First-principles data

With DFT (LDA), we obtain for polar orthorhombic (Pca21) HfO2 ((101) film at 0% biaxial strain, uniform polarization reversal through the tetragonal structure) (remark: the same calculation in r2SCAN+rVV10 missed its lab check; real films switch at far lower fields) an intrinsic coercive field from the maximum slope of the switching path, forward of 19.9 MV/cm and an ideal coercive field from the steepest point of the switching energy profile, backward of 19.9 MV/cm.

With DFT (r2SCAN), we obtain for In-doped wurtzite AlN with In on 8.33% of cation sites (Al₄₄In₄N₄₈ SQS (one configuration), (0001) film strained biaxially by +1%, homogeneous +P to -P or reverse switching through the layered hexagonal structure) (remark: the same calculation in r2SCAN+rVV10 missed its lab check; real films switch at far lower fields) an intrinsic coercive field from the maximum slope of the switching path, forward of 35.7 MV/cm and an ideal coercive field from the steepest point of the switching energy profile, backward of 35.6 MV/cm.

Calculations on polar orthorhombic (Pca21) ZrO2 ((111) film at 0% biaxial strain, uniform polarization reversal through the tetragonal structure) with DFT (PBEsol) (remark: the same calculation in r2SCAN+rVV10 missed its lab check; real films switch at far lower fields) yield an intrinsic coercive field from the maximum slope of the switching path, forward of 10.8 MV/cm and an ideal coercive field from the steepest point of the switching energy profile, backward of 10.8 MV/cm.

With DFT (r2SCAN), we obtain for polar o-Hf₀.₅Zr₀.₅O₂ with 6.25% of the cations replaced by Sc and 1.56% of the O sites left vacant as compensation ((111) thin film, in-plane biaxial strain -3%, one Hf₁₅Zr₁₅Sc₂O₆₃ quasirandom supercell, homogeneous ferroelectric switching along the Pbcm path in which O²⁻ penetrates the cation planes) (remark: the same calculation in r2SCAN+rVV10 missed its lab check; real films switch at far lower fields) an intrinsic coercive field from the maximum slope of the switching path, forward of 17.4 MV/cm and an ideal coercive field from the steepest point of the switching energy profile, backward of 16.3 MV/cm.

With DFT (r2SCAN), we obtain for polar o-Hf₀.₅Zr₀.₅O₂ with 6.25% of the cations replaced by La and 1.56% of the O sites left vacant as compensation ((001) thin film, in-plane biaxial strain +2%, one Hf₁₅Zr₁₅La₂O₆₃ quasirandom supercell, homogeneous ferroelectric switching along the Pbcm path in which O²⁻ penetrates the cation planes) (remark: the same calculation in r2SCAN+rVV10 missed its lab check; real films switch at far lower fields) an intrinsic coercive field from the maximum slope of the switching path, forward of 16.5 MV/cm and an ideal coercive field from the steepest point of the switching energy profile, backward of 16.3 MV/cm.

Calculations on Pca2_1 Hf₀.₅Zr₀.₅O₂:(Y,Gd) with 3.12% Y and 3.12% Gd on the cation sublattice and 1.56% charge-compensating V_O on the O sublattice (zero pressure, single Hf₁₅Zr₁₅YGdO₆₃ SQS realization, uniform (no nucleation or domain walls) switching through the tetragonal phase) with DFT (PBEsol) (remark: the same calculation in r2SCAN+rVV10 missed its lab check; real films switch at far lower fields) yield an intrinsic coercive field from the maximum slope of the switching path, forward of 10.6 MV/cm and an ideal coercive field from the steepest point of the switching energy profile, backward of 8.2 MV/cm.

With DFT (LDA), we obtain for Y-doped wurtzite GaN with Y on 16.7% of cation sites (Ga₄₀Y₈N₄₈ SQS (one configuration), (0001) film strained biaxially by -2%, homogeneous +P to -P or reverse switching through the layered hexagonal structure) (remark: the same calculation in r2SCAN+rVV10 missed its lab check; real films switch at far lower fields) an intrinsic coercive field from the maximum slope of the switching path, forward of 46.5 MV/cm and an ideal coercive field from the steepest point of the switching energy profile, backward of 44.7 MV/cm.

Calculations on Pca2₁ Hf₀.₇₅Zr₀.₂₅O₂ (zero pressure, single Hf₂₄Zr₈O₆₄ SQS realization, uniform (no nucleation or domain walls) switching via Pbcm with through-plane O displacement past the cations) with r2SCAN+rVV10 (remark: this method missed its lab check; real films switch at far lower fields) yield an intrinsic coercive field from the maximum slope of the switching path, forward of 16.5 MV/cm and an ideal coercive field from the steepest point of the switching energy profile, backward of 16.5 MV/cm.

With r2SCAN+rVV10, we obtain for polar o-HfO₂ with 18.8% of the cations replaced by Fe and 4.69% of the O sites left vacant as compensation (fully relaxed at zero stress, one Hf₂₆Fe₆O₆₁ special quasirandom structure, uniform switching path that exchanges the polar and spacer layers) (remark: this method missed its lab check; an electronic state is unsure; real films switch at far lower fields) an intrinsic coercive field from the maximum slope of the switching path, forward of 7.9 MV/cm and an ideal coercive field from the steepest point of the switching energy profile, backward of 5.5 MV/cm.

Calculations on polar orthorhombic (Pca21) Hf0.5Zr0.5O2 with Y on 6.25% of the cation sites, Ge on 3.12% of the cation sites and compensating vacancies on 1.56% of the O sites (stress-free, one quasi-random Zr15Hf14Y2GeO63 cell, uniform polarization reversal with the polar and spacer layers swapping roles) with r2SCAN+rVV10 (remark: this method missed its lab check; real films switch at far lower fields) yield an intrinsic coercive field from the maximum slope of the switching path, forward of 8.3 MV/cm and an ideal coercive field from the steepest point of the switching energy profile, backward of 6.5 MV/cm.

With DFT (LDA), we obtain for polar orthorhombic (Pca21) ZrO2 with Ti on 6.25% of the cation sites ((111) film at -3% biaxial strain, one quasi-random Zr30Ti2O64 cell, uniform polarization reversal with oxygen crossing the cation planes, through Pbcm) (remark: the same calculation in r2SCAN+rVV10 missed its lab check; real films switch at far lower fields) an intrinsic coercive field from the maximum slope of the switching path, forward of 12.9 MV/cm and an ideal coercive field from the steepest point of the switching energy profile, backward of 11.1 MV/cm.

Calculations on polar o-ZrO₂ with 6.25% of the cations replaced by Sc and 1.56% of the O sites left vacant as compensation ((001) thin film, in-plane biaxial strain +2%, one Zr₃₀Sc₂O₆₃ quasirandom supercell, homogeneous ferroelectric switching along the Pbcm path in which O²⁻ penetrates the cation planes) with DFT (PBEsol) (remark: the same calculation in r2SCAN+rVV10 missed its lab check; real films switch at far lower fields) yield an intrinsic coercive field from the maximum slope of the switching path, forward of 14.8 MV/cm and an ideal coercive field from the steepest point of the switching energy profile, backward of 14.5 MV/cm.